Computed values

At the PBEsol level, the (100) surface of NaLiTe in Pnma (11.4 Å film) shows an ionization potential of 5.40 eV.

According to r2SCAN, a Mn_Ge^0 center in a sheet of Mn2GeI6 (36-atom cell) (remark: not the ground state) has an ionization potential of 6.12 eV.

According to HSE12, the (100) surface of Mg2Zn3Te5 in I-4m2 (8.8 Å film) has an ionization potential of 6.17 eV.

As measured, HgSe (F-43m) has an ionisation energy of 5.8 eV (photoelectric threshold). At the HISS+SOC level, orthorhombic HgSe (100) in Pmmn (6.5 Å film) shows an ionization potential of 6.24 eV.

According to HSE06, monoclinic ScO2 (010) in C2/m (10.1 Å film) has an ionization potential of 5.58 eV.

According to PBEsol+D3(BJ), tetragonal ordered Mg0.5Zn0.5Te (110) in I-42d (15.5 Å film) has an ionization potential of 5.51 eV.

At the TASK level, a 2D slab of rhombohedral SbSeCl in R-3m (2 layers) shows an ionization potential of 6.00 eV.

According to r2SCAN+D3(BJ), a 2D slab of monoclinic ZrSSe in P2/m (4 layers) has an ionization potential of 6.20 eV.

At the PBEsol level, the (100) surface of AgCu2PSe4 in I-42m (8.6 Å film) shows an ionization potential of 5.19 eV.

According to PBEsol, monoclinic ordered In1.5Ga0.5NAs (010) in Cm (7.7 Å film) has an ionization potential of 5.06 eV.

At the r2SCAN level, tetragonal ordered In0.2Al0.8P (100) in I-4 (8.8 Å film) shows an ionization potential of 5.80 eV.

At the TASK level, tetragonal K2CdSnS4 (001) in I-42m (16.8 Å film) shows an ionization potential of 5.87 eV.

At the r2SCAN+rVV10 level, a 2D slab of monoclinic ordered PtSe1.5Te0.5 in P2/m (1 layer) shows an ionization potential of 5.48 eV.

According to HSE06+D3, a sheet of Hf3S4SeTe in Cm (1 layer) has an ionization potential of 5.51 eV.

According to r2SCAN+D3(BJ), the (100) surface of K2MgGeS4 in C2 (7.1 Å film) has an ionization potential of 4.83 eV.

At the HSE12s level, tetragonal Cs2VCl4Br2 (100) in I4/mmm (11.0 Å film) shows an ionization potential of 7.50 eV.

According to r2SCAN+rVV10, a 2D slab of YFBr2 has an ionization potential of 7.78 eV.

According to HSE06+D3, a 2D slab of rhombohedral SiBiTe3 in R-3 (2 layers) has an ionization potential of 5.47 eV.

At the PBEsol level, cubic CaSnF6 (001) in Fm-3m (4.2 Å film) shows an ionization potential of 8.95 eV.

At the HSE06+D3 level, a 2D slab of monoclinic SbAsO3 in P21/c (1 layer) shows an ionization potential of 6.65 eV.

According to HSE06, rhombohedral ordered Ga0.6Al0.4P0.4Sb0.6 (11-20) in R3m (8.3 Å film) has an ionization potential of 5.30 eV.

At the PBEsol level, tetragonal SrCu2SiS4 (100) in I-42m (9.2 Å film) shows an ionization potential of 4.90 eV.

According to r2SCAN+D3(BJ), a 2D slab of monoclinic PdSnSe4 in C2/m (4 layers) has an ionization potential of 5.58 eV.

At the HSEsol+SOC level, a Zr_Hf^0 center (5-fold site) in a sheet of ordered Hf0.8Zr0.2S1.6Te0.4 (30-atom cell) shows an ionization potential of 5.53 eV.

At the LDA level, a 2D slab of monoclinic ordered Sn0.5Ge0.5Se2 in P2/m (1 layer) shows an ionization potential of 5.81 eV.

At the rVV10 level, a sheet of Mo2VSe6 in Cm (1 layer) shows an ionization potential of 5.46 eV.

At the r2SCAN+rVV10 level, tetragonal LaVNiP2 (100) in I-4m2 (3.8 Å film) shows an ionization potential of 3.97 eV.

According to rMS-RPBEl, a 2D slab of TiMo2S5Se (remark: doubtful) has an ionization potential of 5.89 eV.

At the AM05 level, monoclinic AgIn2Te3I (010) in Cm (4.4 Å film) shows an ionization potential of 4.76 eV.

According to r2SCAN, a sheet of W2MoS4Te2 (remark: doubtful) has an ionization potential of 4.81 eV.

According to r2SCAN+rVV10, orthorhombic Li2SnO3 (100) in Cmc21 (10.1 Å film) has an ionization potential of 6.53 eV.

At the PBEsol level, orthorhombic K2Ag2GeS4 (001) in Fddd (20.7 Å film) shows an ionization potential of 4.89 eV.